First-principles data

Within HSE06 on r2SCAN geometries, a Zn atom (bonded to 4 O; 2.98 Å from the defect) at an O vacancy (charge 0; the missing O was bonded to 4 Zn; nearest metals Zn at 1.5 Å, Zn at 1.5 Å, Zn at 1.8 Å, Ga at 2.9 Å and Zn at 3.0 Å) in amorphous gallium zinc oxide with an atomic Ga:Zn ratio of 1:2 (remark: such values missed their lab check; a learned potential made the glass) is found to have a ⁶⁷Zn NQCC (C_Q) of 23.3 MHz. A Zn atom (bonded to 4 O; 2.47 Å from the defect) at interstitial H (charge -1; as a hydroxyl; nearest metals Ga at 2.4 Å, Zn at 2.5 Å, Ga at 2.7 Å, In at 2.9 Å and Zn at 3.0 Å) in low-density a-InGaZnO4 model with ρ = 5.53 g·cm⁻³ was studied in r²SCAN (remark: such values missed their lab check; a learned potential made the glass; metals trap two of the electrons, and in HSE06 such forms are almost never as stable as charge +1; includes a lasting rearrangement of the glass), where its ⁶⁷Zn NQCC (C_Q) equals 22.7 MHz and its EFG asymmetry parameter η equals 0.22. Within HSE06 on r2SCAN geometries, a Zn atom (bonded to 4 O; 3.91 Å from the defect) at an O vacancy (charge 0; the missing O was bonded to 3 Ga; nearest metals Ga at 1.5 Å, Ga at 1.7 Å, Ga at 2.3 Å, Ga at 3.1 Å and Zn at 3.1 Å) in amorphous InGaZnO_x (In/Ga/Zn molar ratio 1/4/1) (remark: such values missed their lab check; a learned potential made the glass) is found to have a ⁶⁷Zn NQCC (C_Q) of 45.3 MHz. Within r2SCAN with semicore states, a Zn atom (bonded to 4 O at 1.90 to 2.09 Å) in amorphous InGaZnO_x (In/Ga/Zn molar ratio 5/1/3) (defect-free, quenched sample 1) (remark: such values missed their lab check; a learned potential made the glass) is found to have a ⁶⁷Zn NQCC (C_Q) of -29.4 MHz. Within r²SCAN, a Zn atom (bonded to 3 O; to 4 O without the defect; 1.63 Å from the defect) at an O vacancy (charge 0; the missing O was bonded to 1 In, 1 Ga and 1 Zn; nearest metals Ga at 1.5 Å, Zn at 1.6 Å, In at 2.1 Å, In at 3.2 Å and In at 3.4 Å) in amorphous In-Ga-Zn oxide (In:Ga:Zn = 4:2:3) (remark: such values missed their lab check; a learned potential made the glass) is found to have a ⁶⁷Zn NQCC (C_Q) of 22.8 MHz and an EFG asymmetry parameter η of 0.45. Within LAK on r2SCAN geometries, a Zn atom (bonded to 4 O; 3.68 Å from the defect) at an O vacancy holding two H (charge 0; as two H on metals; the missing O was bonded to 1 In and 3 Zn; nearest metals Zn at 1.9 Å, Zn at 2.1 Å, Zn at 2.3 Å, In at 2.6 Å and Zn at 3.1 Å) in amorphous In-Ga-Zn oxide (In:Ga:Zn = 1:1:4) (remark: such values missed their lab check; a learned potential made the glass; the sign means little, as η is near 1) is found to have a ⁶⁷Zn NQCC (C_Q) of -18.9 MHz. A Zn atom (bonded to 4 O at 1.94 to 2.05 Å) in amorphous InGaZnO_x (In/Ga/Zn molar ratio 2/1/1) (defect-free, quenched sample 6) was studied in r2SCAN with semicore states (remark: such values missed their lab check; a learned potential made the glass; the sign means little, as η is near 1), where its ⁶⁷Zn NQCC (C_Q) equals -23.1 MHz. Within LAK on r2SCAN geometries, a Zn atom (bonded to 3 O; to 4 O without the defect; 2.64 Å from the defect) at an O vacancy (charge 0; the missing O was bonded to 2 Ga and 2 Zn; nearest metals Zn at 1.7 Å, Ga at 1.8 Å, Ga at 1.8 Å, Zn at 2.6 Å and Zn at 3.1 Å) in amorphous gallium zinc oxide with an atomic Ga:Zn ratio of 1:1 (remark: such values missed their lab check; a learned potential made the glass) is found to have a ⁶⁷Zn NQCC (C_Q) of 54.3 MHz. Within LAK on r2SCAN geometries, a Zn atom (bonded to 5 O; 3.62 Å from the defect) at an O vacancy (charge 0; the missing O was bonded to 4 In; nearest metals In at 1.7 Å, In at 2.3 Å, In at 2.6 Å, In at 2.7 Å and Ga at 3.4 Å) in amorphous InGaZnO_x (In/Ga/Zn molar ratio 10/1/1) (remark: such values missed their lab check; a learned potential made the glass; it may ionize in a larger cell) is found to have a ⁶⁷Zn NQCC (C_Q) of 16.2 MHz. A Zn atom (bonded to 4 O; 2.84 Å from the defect) at interstitial H (charge -1; as a hydroxyl; nearest metals Zn at 2.5 Å, Ga at 2.5 Å, In at 2.8 Å, Zn at 2.8 Å and In at 3.0 Å) in amorphous InGaZnO_x (In/Ga/Zn molar ratio 2/2/1) was studied in HSE06 on r2SCAN geometries (remark: such values missed their lab check; a learned potential made the glass; metals trap two of the electrons, and in HSE06 such forms are almost never as stable as charge +1), where its ⁶⁷Zn NQCC (C_Q) equals 21.2 MHz. Within LAK on r2SCAN geometries, a Zn atom (bonded to 4 O; 2.56 Å from the defect) at an O vacancy (charge 0; the missing O was bonded to 1 Ga and 2 Zn; nearest metals Ga at 1.5 Å, Zn at 1.6 Å, Zn at 2.6 Å, Ga at 2.9 Å and Zn at 3.7 Å) in amorphous In-Ga-Zn oxide (In:Ga:Zn = 1:3:6) (remark: such values missed their lab check; a learned potential made the glass; includes a lasting rearrangement of the glass) is found to have a ⁶⁷Zn NQCC (C_Q) of -33.0 MHz. A Zn atom (bonded to 5 O at 1.95 to 2.20 Å) in amorphous indium zinc oxide with an atomic In:Zn ratio of 1:3 (defect-free, quenched sample 3) was studied in HSE06 on r2SCAN geometries (remark: such values missed their lab check; a learned potential made the glass), where its ⁶⁷Zn NQCC (C_Q) equals -18.6 MHz.